First-principles data

| crystal | system | functional | remark | result |
|---|---|---|---|---|
| elementary step Cu(hfac)(cod)* → Cu(cyclo[CCH2CH2CHCHCH2CH2CH])(hfac)* + H* on θ-CuAl2(001) (Al termination) precovered with 3.8 CH3/nm² | 1.83 nm² cell, cod: 1,5-cyclooctadiene, hfac: hexafluoroacetylacetonate | RPBE//rev-vdW-DF2 | the surface itself rearranges; the search may have missed a lower arrangement of the layer; the barrier may be too low, as DFT didn't follow the whole path | transition-state energy relative to the gas-phase reactant 1.35 eV |
| H loss from adsorbed H2O2 to give OOH* and H* on Mo(110) after preadsorption of 2.3 C5H5 per nm² | periodic surface cell of 1.75 square nanometres | rev-vdW-DF2 | this method missed its lab check on clean surfaces' barriers; only an estimate, as no saddle converged; a reactant or product has no intact minimum | transition-state energy relative to the gas-phase reactant -1.53 eV |
| reaction RhCp(CO)2* → Rh(CO)2* + (Cp)* on Rh(100) | - | RPBE//rev-vdW-DF2 | - | transition-state energy relative to the gas-phase reactant -1.63 eV |
| reaction Ru(Me-amd)2(CO)2* → Ru(CH3NC(CH3)NCH2)(Me-amd)(CO)2* + H* on Ru(10-15) precovered with 5.9 CO per nm² | 1.69 nm² cell, Me-amd: N,N'-dimethylacetamidinate | r2SCAN+rVV10//rev-vdW-DF2 | the same calculation in rev-vdW-DF2 missed its lab check on clean surfaces' barriers; any barrier to entering the layer is left out | transition-state energy relative to the gas-phase reactant -5.22 eV |
| the reaction SiI3CH3* → CH3* + SiI3* on Si-terminated HfSi(210) (axes b < c < a) | - | optB88-vdW//rev-vdW-DF2 | the same calculation in rev-vdW-DF2 missed its lab check; it probably has a faster way to split; only an estimate, as no saddle converged | transition-state energy relative to the gas-phase reactant -1.73 eV |
| the reaction Ni(iPr-amd)2* → Ni(iPr-amd)* + iPr-amd* on Ni/Si-terminated NiSi(111) precovered with 0.6 iPr-amd per nm² | 1.54 nm² cell, iPr-amd: N,N'-diisopropylacetamidinate | RPBE//rev-vdW-DF2 | the surface itself rearranges; the layer rearranges into a higher form than its reference, and a lower one may exist; DFT didn't follow the whole path | transition-state energy relative to the gas-phase reactant 2.83 eV |
| reaction Ir(EtCp)(cod)* → Ir(EtCp)* + cod* on Ir(211) precovered with 1.1 (EtCp) per nm² | 1.82 nm² cell, cod: 1,5-cyclooctadiene | RPBE//rev-vdW-DF2 | the layer rearranges into a higher form than its reference, and a lower one may exist; close to its periodic image, so may depend on the cell's size; the search may have missed a lower arrangement of the layer; only an estimate, as no saddle converged | transition-state energy relative to the gas-phase reactant 0.75 eV |
| the reaction MoOCl4* → MoOCl3* + Cl* on Si-terminated tetragonal MoSi2(112) precovered with 7.3 H per nm² | 1.24 nm² cell | optB88-vdW//rev-vdW-DF2 | the same calculation in rev-vdW-DF2 missed its lab check on clean surfaces' barriers; the saddle has no imaginary mode on a rigid slab; the surface itself rearranges; the layer rearranges into a higher form than its reference, and a lower one may exist; any barrier to entering the layer is left out | transition-state energy relative to the gas-phase reactant -2.05 eV |
| SiH2I2* ⟶ SiH2I* + I* on a 19.1 nm⁻² Ir-precovered, Si-terminated IrSi(011) surface (b < a < c) | periodic surface cell of 1.57 square nanometres | r2SCAN+rVV10//rev-vdW-DF2 | the same calculation in rev-vdW-DF2 missed its lab check on clean surfaces' barriers; the surface itself rearranges; the saddle is mainly another motion than the bond's breaking | transition-state energy relative to the gas-phase reactant -1.42 eV |
| reaction SiCl4* → SiCl3* + Cl* on Ni-terminated δ-Ni2Si(100) (axes b < a < c) precovered with 5.7 Cl per nm² | periodic surface cell of 1.05 square nanometres | r2SCAN+rVV10//rev-vdW-DF2 | the same calculation in rev-vdW-DF2 missed its lab check on clean surfaces' barriers; any barrier to entering the layer is left out; DFT didn't follow the whole path | transition-state energy relative to the gas-phase reactant -0.07 eV |
| splitting of surface-bound SiH2Cl2 into surface-bound SiH2Cl and Cl on the Co/Si-terminated (100) face of CoSi already carrying 3.4 CH2CHCH2 adsorbates per square nanometer | periodic surface cell of 1.17 square nanometres | optB88-vdW//rev-vdW-DF2 | the same calculation in rev-vdW-DF2 missed its lab check on clean surfaces' barriers; the saddle has no imaginary mode on a rigid slab; the layer rearranges into a higher form than its reference, and a lower one may exist | transition-state energy relative to the gas-phase reactant -0.62 eV; transition-state destabilization relative to the clean surface, both energies referenced to the gas (positive = less stable) 0.58 eV |
| NiCl2(ads) → NiCl(ads) + Cl(ads) on NiSi2(111) (Si termination, Si precoverage 15.6 nm⁻²) | periodic surface cell of 1.15 square nanometres | r2SCAN+rVV10//rev-vdW-DF2 | the same calculation in rev-vdW-DF2 missed its lab check on clean surfaces' barriers | transition-state energy relative to the gas-phase reactant -2.87 eV; transition-state destabilization relative to the clean surface, both energies referenced to the gas (positive = less stable) -0.03 eV |
| SiH2I2* ⟶ SiHI2* + H* on a 17.7 nm⁻² Pt-precovered, Si-terminated PtSi(011) surface (b < a < c) | periodic surface cell of 1.58 square nanometres | rev-vdW-DF2 | this method missed its lab check on clean surfaces' barriers; the saddle is mainly another motion than the bond's breaking | transition-state energy relative to the gas-phase reactant -1.34 eV; transition-state destabilization relative to the clean surface, both energies referenced to the gas (positive = less stable) -1.10 eV |
| the reaction Al(CH3)F2* → Al(CH3)F* + F* on Pt(111) | - | optB88-vdW//rev-vdW-DF2 | the same calculation in rev-vdW-DF2 missed its lab check; the top lies below the separated reactants or products | transition-state energy relative to the gas-phase reactant -0.35 eV |
| HCl* → Cl* + H* on Si-terminated Mo3Si(110) with 8.9 C/nm² precoverage | periodic surface cell of 1.35 square nanometres | RPBE//rev-vdW-DF2 | the surface itself rearranges; may include a further rebuilding of the surface; any barrier to entering the layer is left out | transition-state energy relative to the gas-phase reactant 0.48 eV |
| cleavage of hydrogen from surface-bound CH3CH2CH3, with CH3CH2CH2 and H both staying adsorbed, on Mo5Si3(110) terminated by silicon | - | RPBE//rev-vdW-DF2 | - | transition-state energy relative to the gas-phase reactant 1.57 eV |
| reaction Ti(N(CH3)2)2Cl2* → Ti(CH3NCH2)(N(CH3)2)Cl2* + H* on Al-terminated Al3Ti(110) precovered with 2.9 N(CH3)2 per nm² | periodic surface cell of 1.4 square nanometres | optB88-vdW//rev-vdW-DF2 | the same calculation in rev-vdW-DF2 missed its lab check on clean surfaces' barriers; the program warned about an electronic state; the layer rearranges into a higher form than its reference, and a lower one may exist | transition-state energy relative to the gas-phase reactant 0.47 eV; transition-state destabilization relative to the clean surface, both energies referenced to the gas (positive = less stable) 1.03 eV |
| elementary step SiH3CH3* → SiH2CH3* + H* on the Si termination of tetragonal WSi2(112) at 8.0 nm⁻² Cl precoverage | periodic surface cell of 1.24 square nanometres | rev-vdW-DF2 | this method missed its lab check on clean surfaces' barriers; the layer has a lower arrangement that the search missed; the surface itself rearranges; counts from the reactant's rearranged layer; the top may be too high, as its layer is in a higher form than the reactant's; may include a further rebuilding of the surface | transition-state energy relative to the gas-phase reactant 1.55 eV |
| reaction Ru(C6H6)(chd)* → Ru(chd)* + C6H6* on Al-terminated RuAl(100) precovered with 16.1 H per nm² | 1.61 nm² cell, chd: 1,3-cyclohexadiene | optB88-vdW//rev-vdW-DF2 | the same calculation in rev-vdW-DF2 missed its lab check on clean surfaces' barriers; any barrier to entering the layer is left out; DFT didn't follow the whole path | transition-state energy relative to the gas-phase reactant -0.49 eV |
| TaI5* → TaI4* + I* step on Al-terminated Al3Ta(110) at a CH3CH(CH2)CH3 precoverage of 3.6 nm⁻² | periodic surface cell of 1.4 square nanometres | RPBE//rev-vdW-DF2 | the layer rearranges into a higher form than its reference, and a lower one may exist; any barrier to entering the layer is left out | transition-state energy relative to the gas-phase reactant 1.53 eV |
| reaction Rh(CH2CHCH2)(CO)2* → Rh(CH2CHCH2)(CO)* + CO* on Si-terminated MnP-type RhSi(011) (axes b < a < c) precovered with 7.6 I per nm² | periodic surface cell of 1.58 square nanometres | optB88-vdW//rev-vdW-DF2 | the same calculation in rev-vdW-DF2 missed its lab check on clean surfaces' barriers | transition-state energy relative to the gas-phase reactant 0.33 eV |